When RuFe5Ti3Si3 (Imm2) is calculated with SevenNet-l3i5 (machine-learned potential), the transverse speed of sound in a polycrystal is 2.940 km/s and the elastic Debye temperature is 432.5 K. When GaZr3C2 (P63/mmc) is calculated with HSE06, the density of states within about 0.4 eV of the Fermi level is 0.202 states/eV per atom.